Computed values

| Formula | System | Functional | Remark | Result |
|---|---|---|---|---|
| pristine Ta(110) | surface Ta atom (bonded to 10 Ta, and to 3 C of the adsorbate; 0.2 Å above the adsorbate-free surface's top heavy atom) beside the adsorbed product of the step RuCp2 → Ru(C5H5)* + C5H5*, surface concentration Γ = 0.81 nm⁻² | r²SCAN on r²SCAN+rVV10 geometries | the product may have lower forms | ground-state partial charge on Ta from Bader analysis 0.42 e; Ta Bader charge (core-hole state, incl. hole charge) -0.32 e |
| bare cubic TaN(100), distorted | surface Ta atom (bonded to 5 N, and to Co of the adsorbate; 0.6 Å below the adsorbate-free surface's top heavy atom; one of 2 alike) beside intact adsorbed CoCp2, coverage 0.65 per nm² | r²SCAN on r²SCAN+rVV10 geometries | the thin slab distorts; the surface is metastable, as it has a lower form; partly dissociated, with a bond stretched by over 18% | ground-state partial charge on Ta from Bader analysis 1.81 e; Ta Bader charge (core-hole state, incl. hole charge) 1.30 e; CLS_max − CLS_min for Ta 4f7/2 over like atoms (initial state) 0.07 eV |